{"compound": "strontium bismuth niobium oxide (Sr2BiNbO6)", "space_group": "P4/mmm", "method": "r²SCAN", "remark": "doubtful: it includes the strain energy of another functional's geometry", "formation energy from the elements [eV atom⁻¹]": -2.45}
{"compound": "Ti3Co3GeSi2", "space_group": "P-62m", "method": "SevenNet-0 (machine-learned potential)", "formation energy from the elements [eV atom⁻¹]": -0.78}
{"compound": "α-molybdenum(VI) oxide", "method": "LDA", "formation energy from the elements [eV atom⁻¹]": -2.08, "expt.": "formation enthalpy -714 kJ/mol"}
{"compound": "ZrBr2", "system": "sheet", "method": "PET-MAD-S 1.6 (machine-learned potential)", "formation energy from the elements [eV atom⁻¹]": -1.60}
{"compound": "vanadium tin telluride (VSnTe4)", "space_group": "P2/m", "method": "vdW-DF-cx", "remark": "not the ground state; doubtful: it includes the strain energy of another functional's geometry", "formation energy from the elements [eV atom⁻¹]": -0.18}
{"compound": "nickel indium germanide (Ni2InGe)", "space_group": "Fm-3m", "method": "PBEsol", "formation energy from the elements [eV atom⁻¹]": -0.10}
{"compound": "In5GaPAs5", "space_group": "Cm", "method": "r²SCAN", "remark": "doubtful: it includes the strain energy of another functional's geometry", "formation energy from the elements [eV atom⁻¹]": -0.38}
{"compound": "lanthanum bismuth ruthenium oxide (LaBiRu2O6)", "space_group": "R32", "method": "LDA", "remark": "doubtful: it includes the strain energy of another functional's geometry", "formation energy from the elements [eV atom⁻¹]": -1.91}
{"compound": "calcium aluminum zirconium oxide (CaAl2ZrO6)", "space_group": "R32", "method": "r²SCAN", "remark": "doubtful: it includes the strain energy of another functional's geometry", "formation energy from the elements [eV atom⁻¹]": -3.40}
{"compound": "Sc-Hf-Nb-Ag compound Sc2HfNbAg4", "space_group": "Pmm2", "method": "PBEsol", "formation energy from the elements [eV atom⁻¹]": -0.01}
{"compound": "barium tantalum hafnium oxide (Ba3TaHf2O9)", "space_group": "P4/mmm", "method": "SevenNet-l3i5 (machine-learned potential)", "formation energy from the elements [eV atom⁻¹]": -3.21}
{"compound": "scandium lead tantalum sulfide (ScPb2TaS6)", "space_group": "Fm-3m", "method": "PBE", "remark": "doubtful: it includes the strain energy of another functional's geometry", "formation energy from the elements [eV atom⁻¹]": -0.85}
{"compound": "tantalum tin sulfide (Ta3SnS6)", "space_group": "P63/mcm", "method": "LDA", "formation energy from the elements [eV atom⁻¹]": -1.22}
{"compound": "Al3NSb2", "space_group": "P3m1", "method": "PET-MAD-S 1.6 (machine-learned potential)", "formation energy from the elements [eV atom⁻¹]": -0.08}
{"compound": "PbHfO3", "space_group": "Pnma", "method": "r²SCAN", "remark": "doubtful: it includes the strain energy of another functional's geometry", "formation energy from the elements [eV atom⁻¹]": -2.88}
{"compound": "Ca3PSb", "space_group": "Pmm2", "method": "PBEsol", "formation energy from the elements [eV atom⁻¹]": -0.89}